Calculated properties

Hg7Cd24TcTe32 [P-43m] / r2SCAN+rVV10 / maximum local moment m_max 3.44 Bohr magnetons / magnetization 0.00 T / energy of the lowest non-ferromagnetic order relative to the ferromagnetic state -4 meV per magnetic atom
rhombohedral O₆Pb₂PrSb [R3̄, no. 148] / HSE06 (remark: 4f levels left out) / calculated lowest direct bandgap 3.98 eV / calculated E_g (with SOC) 3.80 eV
GeSi7 [P-43m], interstitial Rh / the study of a defect (r2SCAN, against HSE06's band edges) / ΔH_f of the defect at E_F = E_VBM + E_g/2 in its most favorable growth limit 2.87 eV / ΔE_f of the interstitial (E_F at mid-gap, μ of the pure element) 1.15 eV
tetragonal C₄CoHgN₄Se₄ [I4̄, no. 82] / r2SCAN+rVV10 / incompressibility 15 GPa
rhombohedral CaLaNi₁₇ [R3m, no. 160] / r2SCAN / total magnetic moment per atom 0.50 Bohr magnetons per atom
orthorhombic FeMo₅Ta₆ [Immm, no. 71], (123) slab / r2SCAN / work function Φ 4.63 eV
rhombohedral Ni₃Si₄ [R3̄m, no. 166], (101̄1) slab, NSP calculation / r2SCAN / E_surf 1.56 J m-2
Ba2PbGeO5 [P21] / r2SCAN / mass density 6.58 g/cm3 / energy above the convex hull of competing phases 73 meV per atom / E_coh 5.06 eV/atom
K2Pd2Sn [R-3m] / r2SCAN+rVV10 / mass density 3.69 g/cm3 / energy above the convex hull of competing phases 35 meV per atom / E_coh 3.14 eV/atom
monoclinic NbS₃SeW [Pm, no. 6] / r2SCAN+D4 / layer exfoliation energy 21.2 meV Å⁻² / exfoliation energy without dispersion correction 5.61 meV Å⁻²
cubic Ge₃P₄ [P4̄3m, no. 215], (100) slab / the study of adsorption in HSE06 (starting from r2SCAN's structures) (remark: at this coverage) / HSE06 ΔE_ads(C) 4.85 eV
tetragonal AgAlTe₄Zn₂ [I4̄2m, no. 121] / r2SCAN / minimum site-exchange energy of two unlike atoms 0.26 eV